DFT results

## B1 TlCl, (110) in-plane biaxial strain of -2%
GAM results
remark: without LO-TO splitting
highest zone-center phonon: 79 cm-1
measured: unstrained TlCl (Pm-3m): zone-centre TO phonon = 63 cm⁻¹ (infrared reflectivity oscillator fit)

## VIrRhCo [Pmmm]
HSE results
remark: without LO-TO splitting
highest zone-center phonon: 275 cm-1

## Co-Pt-Ni compound Co5Pt4Ni [P3m1]
MACE-MPA-0 (machine-learned potential) results
remark: without LO-TO splitting
highest zone-center phonon: 261 cm-1

## magnesium cobalt palladium boride MgCoPd2B [P4/mmm]
GGA-PBEsol results
remark: without LO-TO splitting
highest zone-center phonon: 612 cm-1